{"formula": "bixbyite In2O3", "case": "substitutional Co impurity at the In site (Co_In), In site surrounded by 6 O atoms averaging 2.18 Å away, m_tot(q = +1) = 3 μB, m_tot(q = 0) = 4 μB, q = +1 not in its ground-state configuration", "xc": "hybrid DFT (HSE06)", "remark": "such values missed their lab check", "full width at half maximum of the emission band at 0 K for electron capture at charge +1 [eV]": 0.54}
{"formula": "bilayer of GaSe-type Ga2SSe (Se-Ga-Ga-S from the bottom) on PtSe2 sliding from AbC AbbA to AbC BccB stacking", "case": "bottom-up stacking notation, uppercase anions, strained into a commensurate 1×1 cell", "xc": "r2SCAN+rVV10", "remark": "not checked against measurements", "in-plane lattice parameter a [Å]": 3.675, "biaxial strain ε applied to the PtSe2 layer [%]": -0.32, "biaxial strain of the GaSe-type Ga2SSe (Se-Ga-Ga-S from the bottom) layer [%]": 0.31, "magnitude of the electrostatic potential step across a lone GaSe-type Ga2SSe layer on this lattice [V]": 0.214, "change in the electrostatic potential rise from the vacuum below to the vacuum above [mV]": -67.8, "switchable 2D polarisation (half the magnitude of the change in vertical dipole per unit area) [pC/m]": 0.300}
{"formula": "Ru(0001) with 1 ML of H in fcc sites", "case": "surface Ru atom (bonded to 4 H and 9 Ru, and to Si of the adsorbate; 0.3 Å above the adsorbate-free surface's top heavy atom; one of 2 alike) beside intact adsorbed SiH2(NEt2)2, θ = 0.63 nm⁻²", "xc": "RPBE ΔSCF on r2SCAN+rVV10 geometries", "remark": "its lab check passed, but had no case like this; at best metastable, as a reacted form is lower", "BE(Ru 3d5/2) relative to the Fermi edge with single-line experimental calibration [eV]": 279.97, "Ru 3d5/2 CLS relative to the substrate component [eV]": -0.03}
{"formula": "single Cd impurity in porous organosilicate glass (SiCOH) with methyl groups numbering two-thirds of the Si atoms", "case": "charge state q = 0, arithmetic mean over cells", "xc": "r2SCAN+rVV10 on r2SCAN geometries", "remark": "not checked against measurements; the glass is a bond-switching model", "diffusion barrier for 10 Å of travel starting at the global-minimum site [eV]": 0.13}
{"formula": "Na impurity at the Σ5 (310)[001] symmetric tilt grain boundary in face-centered cubic Cu", "case": "solute at the Cu site with the most free volume, 1 atom per 0.81 nm²", "xc": "DFT (r2SCAN)", "remark": "this method missed its lab check", "impurity segregation energy with respect to the substitutional position in bulk Cu (negative = attractive) [eV]": -1.32}
{"formula": "Zn/La co-doped BaZrO3 perovskite (1 Zn replacing Zr and 2 La replacing Ba per 8 f.u.)", "case": "zero-stress geometry in P1, lowest-energy atomic arrangement found, axes chosen so that a_pc ≤ b_pc ≤ c_pc", "xc": "DFT (PBEsol)", "remark": "not checked against measurements; includes local shifts around the defects", "average polar displacement of Zr along a [Å]": 0.010, "mean Zr polar displacement ⟨u_b⟩ [Å]": 0.013, "average Zr polar off-centering along c [Å]": 0.030}
{"formula": "OH-terminated amorphous HfO2 (6.7 OH nm⁻²)", "case": "reaction O-AlMeCl* + H2O → O-AlCl(OH)* + CH4 (co-reactant's ligand exchange; following O-H* + AlMe2Cl → O-AlMeCl* + CH4; the grafted Al is bonded to one O and one OH of the surface), 1.19 nm² supercell", "xc": "rev-vdW-DF2//r2SCAN+rVV10", "remark": "r2SCAN+rVV10 missed its lab check on barriers; one patch of a glass that a learned potential made; the barrier may be largely the molecule's release from another site", "activation energy from the adsorbed state [eV]": 0.95, "energy of the transition state with respect to the infinitely separated reactants [eV]": 0.24, "reverse barrier height measured from the adsorbed product state [eV]": 2.19}
{"formula": "antipolar Pbca-Hf0.5Zr0.5O2 with 12.5% of the host cations replaced by gadolinium and 3.12% of the oxygen sites left vacant to compensate", "case": "Hf14Zr14Gd4O62 SQS supercell, one configuration, matched to the polar phase's (001) plane at -2% biaxial strain, own lowest-energy orientation", "xc": "r2SCAN+rVV10", "remark": "not checked against measurements", "energy difference from the polar Pca2_1 film, E − E_film(Pca2_1) [meV per formula unit]": -32.3}
{"formula": "nitrided SiO2/4H-SiC(11-20)", "case": "C atom (bonded to 1 H at 1.11 Å and 3 Si at 1.94 to 1.99 Å; bonded to the added H; 6.9 Å into the 4H-SiC from the other interface) at interstitial H (charge +1; 7.3 Å into the 4H-SiC from the interface) in a stack", "xc": "hybrid DFT (HSE06)", "remark": "one small model of the interface", "IAO-derived net atomic charge q(C) in the ground state [e]": -1.03}
{"formula": "monoclinic ZrO2", "case": "substitutional Sr impurity at the Zr site (Sr_Zr), charge -1, spin 1/2, about C1 symmetry, nucleus: Zr with 7 O at 2.05 to 2.25 Å, 3.14 Å from the atom with the most spin", "xc": "r2SCAN on HSE06 geometries", "remark": "this charge is never the stable one; the isotropic part lacks core polarization; in a test radical the isotropic part was over 25% off the all-electron value", "⁹¹Zr anisotropic hyperfine coupling constant b (A∥ = a + 2b) [MHz]": 0.19}
{"formula": "conversion of the ring species cyclo[CH2CH2CH2CH2CH2]* to cyclo[CH2CH2CH2CH2CH]* with release of H* onto Rh(100)", "xc": "rev-vdW-DF2", "remark": "this method missed its lab check", "energy barrier for the surface reaction from the adsorbed initial state [eV]": 0.46, "saddle-point energy with respect to the gaseous reactant [eV]": -0.20}
{"formula": "a-In–Ga–Zn–O with cation ratio In:Ga:Zn = 3:1:1", "case": "In atom (bonded to 5 O; 2.47 Å from the defect) at an O vacancy (charge +2; the missing O was bonded to 4 In; nearest metals In at 2.2 Å, In at 2.4 Å, In at 2.5 Å, In at 2.8 Å and Zn at 3.3 Å)", "xc": "DFT (r2SCAN)", "remark": "such values missed their lab check, which had only other elements; a learned potential made the glass; includes a lasting rearrangement of the glass", "¹¹⁵In NMR quadrupolar coupling parameter C_Q [MHz]": 168, "electric field gradient asymmetry parameter": 0.56}